First-principles data

Formula, Space group, Method, Remark, Result
hexagonal H₆SiC₂P₂O₆, #173, DFT-HSE06, -, calculated minimum direct band gap 6.92 eV
Al2ZrO5, Cmcm, DFT-r2SCAN, without LO-TO splitting, highest Γ-point phonon frequency 858 cm^-1